Computed values

HSE06 gives Ta<sub>2</sub>W<sub>3</sub>Mo<sub>2</sub> intermetallic (space group No. 12) a near-Fermi-level density of states (DOS, window half-width ≈ 0.4 eV) of 0.430 states/eV per atom. r2SCAN gives rhenium substituting for tantalum (ReTa) in C40 tantalum disilicide (1 in 18) a near-Fermi-level density of states (DOS, window half-width ≈ 0.4 eV) of 0.275 states/eV per atom.